Simulation summary

alpha-titanium nitride bromide by r2SCAN+rVV10 → average Ti vibrational frequency ω_av 277 cm-1, average N vibrational frequency ω_av 535 cm-1, average Br vibrational frequency ω_av 121 cm-1
AgGeTeO6 in C2/c by DFT (r2SCAN) → average Ag vibrational frequency ω_av 136 cm-1, average Ge vibrational frequency ω_av 270 cm-1, average Te vibrational frequency ω_av 249 cm-1, average O vibrational frequency ω_av 480 cm-1
B3N3H3Br3 in Pnma, #62 by r2SCAN+rVV10 → average B vibrational frequency ω_av 806 cm-1, average N vibrational frequency ω_av 698 cm-1, average H vibrational frequency ω_av 1736 cm-1, average Br vibrational frequency ω_av 110 cm-1
CaYSe2F in P4/nmm, #129 by DFT (r2SCAN) → phonon band centre 166 cm-1, Θ_D from the first moment of the phonon DOS 319 K, widest gap in the phonon density of states 0 cm-1, vibrational zero-point energy 30.9 meV/atom, specific isochoric heat capacity c_v at T = 298 K 0.383 J/g·K
C15 ZrFe2 in Fd-3m, #227 by DFT (r2SCAN) → average Zr vibrational frequency ω_av 160 cm-1, average Fe vibrational frequency ω_av 213 cm-1
monoclinic potassium chlorate by DFT (r2SCAN) → average K vibrational frequency ω_av 118 cm-1, average Cl vibrational frequency ω_av 480 cm-1, average O vibrational frequency ω_av 410 cm-1
sodium orthosilicate in P-1, #2 by DFT (r2SCAN) → average Na vibrational frequency ω_av 212 cm-1, average Si vibrational frequency ω_av 575 cm-1, average O vibrational frequency ω_av 442 cm-1
Ba2AlRuO6 in Fm-3m, #225 by DFT (r2SCAN) → average Ba vibrational frequency ω_av 131 cm-1, average Al vibrational frequency ω_av 315 cm-1, average Ru vibrational frequency ω_av 264 cm-1, average O vibrational frequency ω_av 402 cm-1
CuAlSeS in Cc, #9 by DFT (r2SCAN) → average Cu vibrational frequency ω_av 115 cm-1, average Al vibrational frequency ω_av 318 cm-1, average Se vibrational frequency ω_av 164 cm-1, average S vibrational frequency ω_av 279 cm-1
TlRe3Se4Cl2 in P-1, #2 by r2SCAN+rVV10 → average Tl vibrational frequency ω_av 37 cm-1, average Re vibrational frequency ω_av 200 cm-1, average Se vibrational frequency ω_av 181 cm-1, average Cl vibrational frequency ω_av 180 cm-1
LaZnPO in P4/nmm by DFT (r2SCAN) → average La vibrational frequency ω_av 134 cm-1, average Zn vibrational frequency ω_av 132 cm-1, average P vibrational frequency ω_av 241 cm-1, average O vibrational frequency ω_av 377 cm-1
YPdAs in Pnma, #62 by DFT (r2SCAN) → phonon band centre 138 cm-1, Θ_D from the first moment of the phonon DOS 265 K, widest gap in the phonon density of states 0 cm-1, vibrational zero-point energy 25.7 meV/atom, specific isochoric heat capacity c_v at T = 298 K 0.266 J/g·K
baddeleyite-type NbON in P21/c by DFT (r2SCAN) → average Nb vibrational frequency ω_av 248 cm-1, average O vibrational frequency ω_av 446 cm-1, average N vibrational frequency ω_av 566 cm-1
BaSrMgP2 in Cmc2_1, #36 by r2SCAN+rVV10 → average Ba vibrational frequency ω_av 82 cm-1, average Sr vibrational frequency ω_av 121 cm-1, average Mg vibrational frequency ω_av 237 cm-1, average P vibrational frequency ω_av 218 cm-1
CuMg2O3 in C2/m, #12 by DFT (r2SCAN) → average Cu vibrational frequency ω_av 205 cm-1, average Mg vibrational frequency ω_av 339 cm-1, average O vibrational frequency ω_av 423 cm-1
ZnCoO3 in C2/c by r2SCAN+U → average Zn vibrational frequency ω_av 187 cm-1, average Co vibrational frequency ω_av 346 cm-1, average O vibrational frequency ω_av 487 cm-1